DFT results

delafossite CuYO₂ (R3̄m), +2% biaxial strain in the (11-20) plane by r2SCAN => mean atomic volume 15.7 A^3/atom